| crystal | space group | functional | directionally averaged hole effective mass (harmonic mean) [m_0] | modulus of rigidity (Hill average) [GPa] | Hill-averaged Young's modulus [GPa] | Voigt-Reuss-Hill Poisson ratio ν$_{VRH}$ | aggregate compressional wave velocity V$_P$ [km/s] |
|---|---|---|---|---|---|---|---|
| orthorhombic HfSn$_2$GeO$_8$ | Cmmm | GGA-PBEsol | 1.641 | 100.6 | 259.7 | 0.291 | 6.791 |